compound; symmetry; case; functional; remark; result
sublimation Ga2(NEt2)2(tBu)2Cl2(s) → Ga2(NEt2)2(tBu)2Cl2(g); -; P-1 molecular crystal with 1 formula unit in the primitive unit cell; rev-vdW-DF2; this method missed its lab check on differences between like compounds; vibrational zero-point energy of the vapour relative to the solid -1.5 kJ mol⁻¹
the aqueous oxidation of the Si-H bond of Si(OH)3-H by peracetic acid with HF; -; 3 further explicit waters, etchant at 1 mol/L, its parts already together, multistep oxidation; ωB97M-V/C-PCM//B3LYP-D4; this method missed its lab check; "ΔG(separated reactants → reactant complex) at 25 °C 19.0 kJ mol⁻¹; Gibbs activation energy ΔG‡ of TS1 measured from the separate reactants (2 H transfers with formation of the Si-O bond, 25 °C) 68.5 kJ mol⁻¹; ΔG(separated reactants → intermediate adduct) at 25 °C 63.1 kJ mol⁻¹; free energy of the second transition state (formation of the H-O bond with cleavage of the Si-H and O-O bonds) with respect to the isolated reactants at 25 °C 108.2 kJ mol⁻¹; ΔG(separated reactants → product complex) at 25 °C -462.5 kJ mol⁻¹"
amorphous In-Ga oxide (In:Ga = 3:1); -; "O atom (bonded to 1 In and 2 Ga; 2.32 Å from the defect) at interstitial H (charge -1; as H on metal; nearest metals In at 1.8 Å, In at 2.3 Å, Ga at 2.4 Å, Ga at 2.6 Å and Ga at 2.9 Å)"; HSE06 on r2SCAN geometries; "such values missed their lab check; a learned potential made the glass; it may ionize in a larger cell; usually not the lowest form at this charge"; ¹⁷O NMR quadrupolar coupling parameter C_Q 5.92 MHz
Pca2₁ Hf0.5Zr0.5O2 with 6.25% K on cation sites, compensated by vacancies on 4.69% of O sites; -; 0 GPa, Hf15Zr15K2O61 quasirandom supercell, single configuration; r2SCAN+rVV10; "not checked against measurements; a more distorted form of the stress-free polar phase is lower"; "VRH bulk modulus 191 GPa; arithmetic mean of the Voigt and Reuss shear moduli 95 GPa"
otherwise H-covered cubic SiC(001)-2×1 (3C polytype); -; "reaction CH3* + H* → CH2* + H2(g) (elimination from an adsorbed fragment; the group's H leaves with the other site's H) at the two atoms of one dimer (Si-CH3 and Si-H), lateral cell area of 1.52 nm²"; ωB97M-V//r2SCAN+rVV10; not checked against measurements; pre-desorption reaction energy (to adsorbed products) 3.73 eV
AbC AcB-stacked PtSSe on ZrS2, with PtSSe ordered S-Pt-Se from the bottom; -; stacking order: bottom → top, anions: uppercase, in-plane lattices: strained to match; r2SCAN+rVV10; not checked against measurements; "valence-band maximum (VBM) energy referenced to the upper vacuum level, at a fraction 0.25 of the path from Γ to K -5.706 eV; layer-resolved VBM weight (layer 1, numbered bottom to top) 18 %; layer-resolved VBM weight (layer 2, numbered bottom to top) 82 %; EC(M) − E_vac,top -4.664 eV; layer-projected weight of the conduction band minimum (CBM) on layer 1 from the bottom 99 %; layer-projected weight of the conduction band minimum (CBM) on layer 2 from the bottom 1 %"
As-dimer-terminated (2×2)-GaAs(100) with a single H on every dimer; -; etch step *AsH + HI(g) → I (on 2 Ga) + *AsH-H (HI splitting its H-I bond), A = 1.28 nm² per surface cell; transition-state theory on HSE06-D3(BJ)//r2SCAN+rVV10; not checked against measurements; "log10 of the rate of passing over the activation barrier in s⁻¹ per available site, gas reactant at 1 Torr, 25 °C -0.2; log10 of the rate of passing over the activation barrier in s⁻¹ per available site, gas reactant at 1 Torr, 250 °C 1.1; log10 of the rate of passing over the activation barrier in s⁻¹ per available site, gas reactant at 1 Torr, 600 °C 1.9; log10 of the rate coefficient in s⁻¹ for crossing the activation barrier from the adsorbed state, 25 °C 1.2; log10 of the rate coefficient in s⁻¹ for crossing the activation barrier from the adsorbed state, 250 °C 6.2; log10 of the rate coefficient in s⁻¹ for crossing the activation barrier from the adsorbed state, 600 °C 8.8"
wurtzite gallium nitride; P63mc, no. 186; P atom occupying a N lattice site (P_N), charge-neutral; PBEsol (partly with r2SCAN force constants) + T-matrix; not checked against measurements; lowest resonant phonon-scattering frequency, sharp or broad, from the scattering phase shifts 4.0 THz
bare (111) slab of bixbyite-phase In2O3; -; "Cl atom (in Cl4Ta; bonded to Ta, and to In of the surface; Cl-Ta 2.85 Å, Cl-surface In 2.52 Å) of reacted TaCl5 (split into Cl4Ta (on In and O) and Cl (on In)), adsorption density 0.56 nm⁻²"; PBEsol ΔSCF on r2SCAN+rVV10 geometries; "not checked against measurements; other products may be lower"; Cl 2p3/2 core-level shift vs. the mean of the 5 Cl atoms bonded to Ta in gas-phase TaCl5 -2.51 eV
Pca2₁ ZrO2 with 6.25% Nd on cation sites, compensated by vacancies on 1.56% of O sites; -; (111) film, equibiaxial strain 0%, one SQS realization (Zr30Nd2O63), lowest unconstrained path found for polarization switching in 32 f.u.; r2SCAN+rVV10; 4f levels left out; "transition-state cell volume normalized per cation site 34.40 Å^3; calculated band gap (at the transition state) 4.01 eV"
cubic cobalt disilicide (CoSi2); Fm-3m, no. 225; O in an interstitial position (O_i), after kicking one cobalt atom out of its site; DFT (r2SCAN); "another form may be the real one; another form has nearly the same energy"; "point-defect relaxation volume from a 192-site supercell calculation 9.2 Å^3; nearest defect atom–Si distance 1.73 Å; Bader net charge of the oxygen atom forming the defect -1.68 e"
fluorinated monoclinic HfO2(-111), with 18.3 F per nm²; -; "surface Hf atom (bonded to 4 O and 4 F; 2.4 Å below the adsorbate-free surface's top heavy atom) beside reacted AlHMe2 (split into CH3Al (on F) and CH4 (with no bond to the surface)), coverage 0.76 per nm²"; HSE06 ΔSCF on r2SCAN+rVV10 geometries; "its lab check passed, but had no case like this; the surface is metastable, as it has a lower form; other products may be lower; less sure, as electrons probably drifted into a level that the hole pulls down; less sure for a transition metal in a compound"; Hf 4f7/2 core-level shift with respect to the substrate line -1.00 eV
V_As near the Al2O3/In0.5Ga0.5As(110) interface; -; interface 1 (Al2O3 on the upper (110) face of In0.5Ga0.5As), 7.1 Å into In0.5Ga0.5As, bonded to 2 Ga + 2 In; hybrid DFT (HSE06); "one site in one model; one charge is only metastable; includes a wider rearrangement of the stack; this method missed its lab check"; "(-1/-2) charge transition level above the VBM of In0.5Ga0.5As 1.14 eV; (-1/-2) charge transition level below the CBM of In0.5Ga0.5As -0.62 eV; trap energy ET − EV for the -1/-2 transition, with respect to the a-Al2O3 valence band 5.17 eV; energy from the -1/-2 transition level up to the amorphous Al2O3 CBM 0.26 eV; (-1/-3) charge transition level above the VBM of In0.5Ga0.5As 1.08 eV; (-1/-3) charge transition level below the CBM of In0.5Ga0.5As -0.56 eV"
the second transition state in the aqueous cleavage of the Si-N bond of Si(NH2)(OH)2-NH2 (a cluster model of silicon nitride) by H2F3⁻; -; "3 further explicit waters, etchant at 1 mol/L, associative path; at this point: Si-N breaks and H transfer"; B3LYP-D4/C-PCM; -; "distance between the central Si and the leaving N 2.965 Å; magnitude of the unstable-mode frequency 127 1/cm"
the aqueous cleavage of the B-N bond of B(NH2)(OH)-NHB(NH2)2 (a cluster model of boron nitride) by HF; -; 3 further explicit waters, etchant at 1 mol/L, associative path; ωB97M-V/C-PCM//B3LYP-D4; "this method missed its lab check; in ωB97M-V/SMD it lies below a neighboring minimum, so is no barrier from that side"; "relative Gibbs energy of TS2 (hydrogen transfer, 25 °C, separated reactants as zero) 13.0 kJ mol⁻¹; free energy of the H-transfer transition state TS3 relative to the isolated reactants at 25 °C 15.8 kJ mol⁻¹"
(2×1)-reconstructed Ge(100) surface with each dimer capped by one OH and one H and all OH on the same side of the row; -; "gain peak (mostly the antisymmetric C-H stretch of CH3 bonded to N; the higher in wavenumber of 2 such) in the infrared difference spectrum (after less before, reacting groups only, field normal to the surface, 20 cm-1 line width) of the step O-H* + Hf(NMe2)4 → O-Hf(NMe2)3* + HNMe2, A_cell = 1.3 nm²"; r2SCAN+rVV10; the product may have lower forms; harmonic vibrational frequency 3015 1/cm
product complex of the gas-phase protolysis Ir(hfac)(CO)2 + HCl → IrCl(CO)2 + Hhfac; -; "singlet; Hhfac: hexafluoroacetylacetone (enol), hfac: hexafluoroacetylacetonate"; PBE0-D3(BJ)//ωB97X-D3(BJ); not checked against measurements; relative enthalpy at 298 K (vs. separated reactants) -8.0 kJ mol⁻¹
decomposition of surface-bound CH3OH to surface-bound CH3O and H on Ru(0001) with 11.8 coadsorbed F atoms per nm²; -; lateral cell area: 1.02 nm²; harmonic transition-state theory on r2SCAN+rVV10//rev-vdW-DF2; "the same calculation in rev-vdW-DF2 missed its lab check on clean surfaces' barriers; the barrier may be too high, as the path starts above the reactants' lowest state"; "log10(k1/s⁻¹), forward step, T = 200 °C -8.0; log10(k1/s⁻¹), forward step, T = 300 °C -4.2; log10(k1/s⁻¹), forward step, T = 400 °C -1.5; log₁₀(k_−1/s⁻¹), reverse step, per site with θ = 1 for each reacting adsorbate, T = 300 °C 2.7; log10(reaction probability per collision from the gas) at 300 °C, site blocking by the layer ignored -8.7"
bare Rh(111); -; ordered monolayer of the phosphonic acid C10H6F17O3P (R-PO(OH)2 → RPO3H* + ½ H2, R = 1H,1H,2H,2H-perfluorodecyl), 3.22 molecules per nm², 2 per cell; r2SCAN+rVV10 on rev-vdW-DF2 geometries; "this kind of calculation missed its lab check; such changes were mostly too negative"; ΔΦ -0.59 eV
freestanding ZrO2 membrane with (111) faces and 6 cation layers, derived from the polar oIII polymorph (Pca2_1); -; P along c, +P face capped with 1 OH⁻ and −P face with 1 H⁺, 1 Sr substituting Zr plus 1 O vacancy per 46 Å² cell, dopants in the top cation layer of the +P face; r2SCAN on r2SCAN+rVV10 geometries; "not checked against measurements; includes a lasting rearrangement of the host; sensitive to the arrangement of H"; change in vacuum-level discontinuity on dopant incorporation (surface with positive polarization charge minus surface with negative polarization charge) -0.84 eV
Cl* on F-precovered, Si-terminated tetragonal WSi2(112) (16.9 F/nm²); -; lateral cell area: 1.24 nm²; r2SCAN+rVV10//rev-vdW-DF2; "the same calculation in rev-vdW-DF2 missed its lab check on clean surfaces; the surface itself rearranges; the layer rearranges into a higher form than its reference, and a lower one may exist; the layer has a lower arrangement that the search missed; may include a further rebuilding of the surface"; "adsorption energy E_ads (negative = bound) -2.78 eV; shift in adsorption energy vs. the clean surface (positive if weaker) 1.15 eV"
CHCCCHCHO* → CHCCCHCO* + H* on Ir(100); -; -; harmonic transition-state theory on RPBE//rev-vdW-DF2; -; "log10(k1/s⁻¹), forward step, T = 200 °C 9.5; log10(k1/s⁻¹), forward step, T = 300 °C 10.2; log10(k1/s⁻¹), forward step, T = 400 °C 10.8; log₁₀(k_−1/s⁻¹), reverse step, per site with θ = 1 for each reacting adsorbate, T = 300 °C 4.6"
calcium- and titanium-codoped wurtzite AlN, with 16.7% and 16.7% of cation sites occupied, respectively; -; (0001) film, +1% biaxial strain, Al32Ca8Ti8N48 SQS cell, homogeneous polarization switching via the h-BN-like structure; r2SCAN+rVV10; -; "transition-state cell volume normalized per cation site 20.99 Å^3; c/a ratio in the transition-state geometry 1.371; calculated band gap (at the transition state) 0.73 eV"
rock-salt magnesium oxide; -; Re atom occupying a Mg lattice site (Re_Mg), total magnetic moment 1 μB for q = 0 and 0 μB for q = -1; DD-r2SCAN; such values missed their lab check; "reorganization energy in charge state 0, from the optimized geometry of charge state -1 1.22 eV; S (q = 0, from the q = -1 geometry) 16; effective phonon energy at charge 0, 0/-1 configuration coordinate 74 meV; reorganization energy in charge state -1, from the optimized geometry of charge state 0 1.26 eV; S (q = -1, from the q = 0 geometry) 16; effective phonon energy at charge -1, 0/-1 configuration coordinate 73 meV"